Calculations on Si-Br bond cleavage in Si(SiH$_3$)$_3$-Br (cluster model of halogen-etched Si) by aqueous OH⁻ (2 further explicit waters, etchant at 1 mol/L, direct path with no adduct) with ωB97M-V/SMD//B3LYP-D4 (remark: this method missed its lab check; no saddle was found, so a constrained structure stands in for it) yield an electronic energy of the transition state relative to the separated reactants (Si-O forms and Si-Br breaks) of -26.8 kJ/mol.